CdSnO3 [R3c], (11-20) surface, 11.1 Å film by r2SCAN+D3(BJ)-ATM → valence band maximum below the vacuum level 6.74 eV